With SevenNet-l3i5 (machine-learned potential), we obtain for rhombohedral Pb2HfSnO6 (R3m, #160) a single-crystal elastic constant C44 of 57.90 GPa.
With MACE-MPA-0+D3(BJ) (machine-learned potential), we obtain for LuTaO4 (I-4m2) a single-crystal elastic constant C44 of 30.52 GPa and a polycrystalline Poisson's ratio ν (Hill average) of 0.371.
With PET-OMat-S (machine-learned potential), we obtain for hexagonal CrTi6C4Si (P-6m2, #187) a single-crystal elastic constant C44 of 95.98 GPa, a polycrystalline Poisson's ratio ν (Hill average) of 0.272, a speed of sound (longitudinal, polycrystalline) of 8.499 km/s, a polycrystalline transverse sound velocity of 4.757 km/s and a Debye temperature from elastic wave velocities of 686.9 K.
With SevenNet-0 (machine-learned potential), we obtain for tetragonal YHF2 (P4/mmm, #123) a single-crystal elastic constant C44 of 11.68 GPa.